Simulation summary

bare Mo(110) slab, surface Mo atom (bonded to H and 10 Mo; level with the adsorbate-free surface's top heavy atom; one of 2 alike) beside the adsorbed product of the step C5H5* → C5H4* + H* (earlier: Cp is adsorbed alone), adsorbate coverage of 0.89 per nm²
functional: PBEsol ΔSCF on r2SCAN+rVV10 geometries
remark: its lab check passed, but had no case like this; the product may have lower forms
BE(Mo 3d5/2) relative to the Fermi edge with single-line experimental calibration: 227.72 eV
ΔEB(Mo 3d5/2) relative to the substrate line: -0.17 eV